Simulation summary

1. In2Pd6B (space group P4/mmm): r²SCAN density 10.61 g/cm³, cohesive energy 4.42 eV/atom, states at Fermi level 0.369 per eV per atom
2. CdLi2SiO4 (space group Pnma): r²SCAN density 4.11 g/cm³, energy above competing phases -26 meV/atom, cohesive energy 4.92 eV/atom
3. Zr2S3 (space group C2/m): r²SCAN density 4.51 g/cm³, energy above competing phases -12 meV/atom, cohesive energy 5.92 eV/atom, states at Fermi level 0.47 per eV per atom [measured: Zr2S3 (phase not stated): density = 4.29 g/cm³]
4. RbAuTe (space group P63/mmc): r2SCAN+rVV10 density 6.92 g/cm³, energy above competing phases -48 meV/atom, cohesive energy 3.12 eV/atom, states at Fermi level 0.02 per eV per atom